When NaO3Ru (Pnna, No. 52) is calculated with r2SCAN meta-GGA, the energy of formation is -1.3 eV per atom.

We ran r2SCAN+rVV10 on As2KTe (Pnma, No. 62) (non-spin-polarized) and found that its energy of formation is -0.5 eV per atom.

We ran r2SCAN meta-GGA on BaC6 (P6_3/mmc, No. 194) and found that its energy of formation is -0.1 eV per atom.

When low-pressure BMg3N3 is calculated with r2SCANh, the energy of formation is -1.0 eV per atom.

When FeMnO4Y (C2/m, No. 12) is calculated with r2SCAN meta-GGA, the energy of formation is -2.5 eV per atom.

We ran r2SCAN meta-GGA on La4O5 (P-3m1) and found that its energy of formation is -3.4 eV per atom.

When RbBiS2 (R-3m) is calculated with r2SCAN meta-GGA, the energy of formation is -0.9 eV per atom.

When BiMnO5P (P2_1/c, No. 14) is calculated with r2SCAN+U, the energy of formation is -2.2 eV per atom.

We ran r2SCAN+rVV10 on Cl2N4Tc (C2/m, No. 12) and found that its energy of formation is -0.3 eV per atom.

When F6Li3Lu (R-3, No. 148) is calculated with r2SCAN meta-GGA, the energy of formation is -3.6 eV per atom.

We ran r2SCAN meta-GGA on Sr2CrUO6 (P21/c) and found that its energy of formation is -3.2 eV per atom.

We ran r2SCAN meta-GGA on MnPdAs (P21/m) and found that its energy of formation is -0.3 eV per atom.

We ran r2SCAN+D4 on SiBr2Cl (C2/m) and found that its energy of formation is -1.0 eV per atom.

We ran r2SCAN+D4 on NO3 (Fmmm, No. 69) (non-spin-polarized) and found that its energy of formation is 0.1 eV per atom.

When LiAlS2 (Pna21) is calculated with HSE06 hybrid DFT, the energy of formation is -1.4 eV per atom.

We ran r2SCAN+rVV10 on AgBr6Cs2Te (I4/mmm, No. 139) and found that its energy of formation is -1.1 eV per atom.

When LiMo2O4 (P-1, No. 2) is calculated with r2SCAN+rVV10, the energy of formation is -2.1 eV per atom.

When LuS4Sn2Tl (Cmmm, No. 65) is calculated with r2SCAN+rVV10, the energy of formation is -1.0 eV per atom.

We ran r2SCAN+U on Cl4FeNa2 (Pbam, No. 55) and found that its energy of formation is -1.7 eV per atom.

We ran r2SCAN+U on CrTiSiO5 (C2) and found that its energy of formation is -2.9 eV per atom.

We ran DFT (PBE) on BaMgAsH (P63mc) and found that its energy of formation is -0.8 eV per atom.

When La3GeC (P4/mmm) is calculated with r2SCAN meta-GGA, the energy of formation is -0.4 eV per atom.

When As7Cs3 (P-1, No. 2) (non-spin-polarized) is calculated with r2SCAN+rVV10, the energy of formation is -0.5 eV per atom.

We ran DFT (PBE) on Be5Fe (F-43m, No. 216) (non-spin-polarized) and found that its energy of formation is -0.1 eV per atom.